Simulation summary

Compound	Space group	Theory	Mean Bader basin volume (Ba) [Å³]	Mean Bader basin volume (Pr) [Å³]	Mean Bader basin volume (Zn) [Å³]	Mean Bader basin volume (O) [Å³]
BaPr2ZnO5	I4/mcm, tetragonal	r2SCAN	22.9	16.4	10.6	13.8